Sc solute in Ir (space group Fm-3m, #225) was studied in RPBE on r²SCAN geometries (remark: the same calculation in r2SCAN missed its lab check on differences between solutes), where its equilibrium vacancy-mechanism diffusion activation energy Q, measured from its lowest-energy site equals 3.81 eV.

Within GGA-PBEsol, the band of the skeletal bend at C bonded to four Si (mixed with the motion of the slab's own bonds; symmetric Si-C stretch of C bonded to four Si; one mode per cell) at the reacting site after the step Si2H6(g) → Si2H5* + H* (at the two atoms of one dimer (bare Si and bare C)) on clean Si(001)-2×1 (2.4 nm² cell) (remark: the product may have lower forms) is found to have a harmonic vibrational frequency of 589 cm⁻¹.

The point defect Be_In in bixbyite In2O3 (space group Ia-3, #206) (Be displaced from the C2 In site on relaxation, q = +3, without phonon-carrier scattering) was studied in r²SCAN + T-matrix and Boltzmann transport (remark: this method missed its lab check on dopants that give free carriers; the defect's scattering is probably a little low), where its κ_L at room temperature with 1 × 10¹⁷ defects/cm³ equals 13.4 W m-1 K-1, its phonon thermal conductivity at room temperature and a defect density of 1 × 10¹⁸ cm⁻³ equals 13.4 W m-1 K-1, its phononic thermal conductivity at room temperature with 1 × 10¹⁹ defects per cubic centimetre equals 12.9 W m-1 K-1, its phonon thermal conductivity at room temperature and a defect density of 1 × 10²⁰ cm⁻³ equals 10.1 W m-1 K-1 and its k_L (300 K, defect conc. 1e21 cm⁻³) equals 5.27 W m-1 K-1.

Within r²SCAN+rVV10, the band of the rock of CH3 bonded to Si (the highest in wavenumber of 3 such; 3 modes per cell) at the reacting site after the step O-H* + SiMe3(NMe2) → O-SiMe3* + HNMe2 on OH-terminated amorphous InGaZnO4 (6.9 OH nm⁻²) (in-plane cell area of 1.2 nm²) (remark: one small patch, and a learned potential made the glass; the product may have lower forms) is found to have a proportion of the band due to the named motion of 73 %.

Within HSE06+D3(BJ), an N vacancy with added H near the interface of h-BN on monolayer WSe2 (1.9 Å into the h-BN from interface 1) (remark: one site in one model; one charge is only metastable; includes a wider rearrangement of the stack; its depth differs with its charge; this method missed its lab check) is found to have a trap energy above the valence band of 1L WSe2, +2/0 transition of -0.28 eV and a trap energy above the valence band of 1L WSe2, +1/0 transition of -0.64 eV.

The point defect Ir_Al in wurtzite AlN (charge -1, spin 3/2, about C3v symmetry, nucleus: N with 3 Al at 1.84 Å and 1 Ir at 2.10 Å, 2.1 Å from the atom with the most spin) was studied in DD-PBE0 on HSE06 geometries, where its a_iso(¹⁴N) equals 2.85 MHz, its axial part b of the ¹⁴N hyperfine interaction (A∥ = a_iso + 2b) equals 0.67 MHz, its C_Q(¹⁴N) equals 1.69 MHz and its integrated spin magnetization in the atom's Voronoi volume equals 0.147 electrons.

An ordered monolayer of the sulfonic acid C8H18O3S (R-SO3H → RSO3* + H*, R = octyl, H* on a surface anion) on bare monoclinic ZrO2(001) substrate (2-molecule cell, 2.48 molecules/nm²) was studied in rev-vdW-DF2 (remark: this kind of calculation missed its lab check; such tilts were far too large; includes a rearrangement of the surface), where its average angle between the molecular tails and the surface normal equals 63 degrees.

Within r²SCAN+rVV10//rev-vdW-DF2, NH2 adsorbed on a (110) molybdenum surface already carrying 2.3 ethylcyclopentadienyl ligands per square nanometer (in-plane cell area 1.75 nm²) (remark: the same calculation in rev-vdW-DF2 missed its lab check on clean surfaces) is found to have a formation energy (reference species: NH3(g), H2(g)) of -1.05 eV.